DFT results

When Al(CH₂CHCH₂)(C₂H₅)* → Al(CH₂CHCH₂)* + C₂H₅* on Al/Rh-terminated RhAl(110) is calculated with RPBE//rev-vdW-DF2 (remark: a bond is so stretched that an adsorbate may be little more than its pieces; the path may not begin at the reactant's pose), the activation energy from the adsorbed reactant is 0.90 eV.

When the dissociation step *CCCC → *CCC + *C on the Si-terminated (111) facet of NiSi₂ is calculated with r2SCAN+rVV10//rev-vdW-DF2 (remark: not checked against measurements; the surface itself rearranges), the Δ_rE for separately adsorbed species is 1.38 eV.

We ran r2SCAN+rVV10 on the reaction N-Hf(NH2)(NMe2)2* + NH3 → N-Hf(NH2)2(NMe2)* + HNMe2 (co-reactant's ligand exchange; following N-H* + Hf(NMe2)4 → N-Hf(NMe2)3* + HNMe2 and then N-Hf(NMe2)3* + NH3 → N-Hf(NH2)(NMe2)2* + HNMe2; the grafted Hf is bonded to one NH and one NH2 of the surface) on (0001) surface of β-Si₃N₄ covered by 6.0 NH₂ and 6.0 NH per nm² (1.50 nm² cell) and found that its ZPE correction to the activation barrier, relative to the adsorbed state is -0.16 eV, its ZPE correction to the apparent activation barrier, measured from the separated reactants is -0.04 eV, its ZPE contribution to the adsorption energy of the precursor state before reaction is 0.12 eV and its change in zero-point energy from the separated reactants to the separated products is 0.08 eV.

We ran PBEsol on rescaled r2SCAN geometries on a substrate-free layer, 0.72 nm thick, parallel to the (110) plane of ScAl₃ (#221) (5 atomic layers, both faces Al-terminated, with 4.2 O atoms/nm² adsorbed in an ordered layer on the top face, 300 K, current along [001]) (remark: not checked against measurements) and found that its width-normalized ballistic conductance is 3.50 G₀/nm, its G_ballistic/A is 0.376 ×10¹⁵ S/m², its ballistic conductance per area normalized to the bulk value is 0.644, its relative conductivity σ/σ_bulk (constant-τ approximation, same τ for both) is 0.391 and its ballistic conductance relative to the clean film along the same crystal direction is 0.462.

When substitutional Y (Cu site) at the 1/2⟨110⟩ dislocation of 60° character in Cu (#225) (Burgers vector 1/2⟨110⟩, line along ⟨110⟩, glide plane (111), one defect per 7.6 Å of line) is calculated with PBEsol (remark: the same calculation in r2SCAN missed its lab check), the binding energy to the dislocation (positive = attractive) is 0.85 eV.

We ran r2SCAN+rVV10 on a surface W atom (bonded to H and 10 W; level with the adsorbate-free surface's top heavy atom; one of 3 alike) beside reacted H2 (split into 2 × H (on W)) on pristine W(110) (coverage 0.88 per nm²) (remark: other products may be lower) and found that its tungsten–hydrogen bond length is 2.05 Å, its smallest bond length d(W–W) is 2.69 Å and its longest W–W bond is 3.16 Å.

We ran r2SCAN on r2SCAN+rVV10 geometries on an N atom (bonded to 2 C and Si) of intact adsorbed SiH3(NiPr2) on O-covered Mo(110) (0.50 ML, threefold sites, 2×1) (coverage 0.89 per nm²) (remark: at best metastable, as a reacted form is lower) and found that its ground-state q_Bader(N) is -1.55 e.

When an O atom (bonded to 3 In and 1 Ga; 2.48 Å from the defect) at interstitial H (charge -1; as H on metal; nearest metals In at 1.8 Å, In at 1.9 Å, Ga at 2.8 Å, Ga at 3.2 Å and In at 3.5 Å) in amorphous In-Ga oxide (In:Ga = 3:1) is calculated with r2SCAN (remark: not checked against measurements; a learned potential made the glass; usually not the lowest form at this charge; without the cell's charged background, about 0.2 eV higher per unit of positive charge; with the core hole its sign may differ), the initial-state contribution to the O 1s binding energy shift from the average over O atoms in the defect-free film is -0.12 eV and the initial-state O 1s core-level binding energy shift relative to the same atom in the defect-free structure is -0.16 eV.

We ran detailed balance with unit sticking on rev-vdW-DF2 on CH₃CH(CH₃)NC(CH₃)NC(CH₃)CH₃ adsorbed on the Al/Ni termination of NiAl(110) (remark: this method missed its lab check on binding energies) and found that its log10 of the desorption rate constant in s⁻¹ at 200 °C is 3.4, its log10 of the desorption rate constant in s⁻¹ at 300 °C is 6.4 and its log10 of the desorption rate constant in s⁻¹ at 400 °C is 8.5.

We ran r2SCAN+rVV10 on the reaction Si-O + NH3 → Si-NH2 + H-O of one molecule with one Si-O bond in BPSG (Si₂₈B₆P₄O₇₅ model, Si:B:P = 14:3:2) (at one 1.64 Å bond picked as typical, with the attacked Si bonded to 4 O, and the leaving O to 2 Si at an angle of 128° to the bond, in the product) (remark: the glass is a bond-switching model) and found that its Bader charge on the attacked Si atom is 3.23 e, its partial charge (Bader) on the leaving O is -1.47 e, its Bader charge of the nitrogen from the molecule is -1.68 e and its Bader charge on the transferred H atom is 0.66 e.

When a Ga atom (bonded to 5 O; 3.84 Å from the defect) at an O vacancy (charge 0; the missing O was bonded to 1 In and 2 Ga; nearest metals Ga at 1.6 Å, Ga at 1.7 Å, In at 2.2 Å, In at 3.3 Å and Ga at 3.5 Å) in amorphous In-Ga-O with In:Ga = 1:2 is calculated with HSE06 on r2SCAN geometries (remark: such values missed their lab check; a learned potential made the glass), the ⁷¹Ga quadrupolar coupling constant C_Q is 19.1 MHz.

We ran r2SCAN on an O atom (of a hydroxyl; neighbours In at 2.24 Å (which has 5 O), In at 2.35 Å (6 O), In at 2.48 Å (4 O); H at 0.968 Å; 0.97 Å from the defect) at interstitial H (charge -1; as a hydroxyl; nearest metals In at 2.7 Å, In at 2.8 Å, In at 2.9 Å, Ga at 2.9 Å and Ga at 2.9 Å) in amorphous indium gallium zinc oxide with an atomic ratio of In:Ga:Zn = 2:1:1 (remark: not checked against measurements; a learned potential made the glass; metals trap two of the electrons, and in HSE06 such forms are almost never as stable as charge +1; includes a lasting rearrangement of the glass; without the cell's charged background, about 0.2 eV higher per unit of positive charge; with the core hole its sign may differ) and found that its initial-state contribution to the O 1s binding energy shift from the average over O atoms in the defect-free film is 1.02 eV and its initial-state O 1s core-level binding energy shift relative to the same atom in the defect-free structure is 1.46 eV.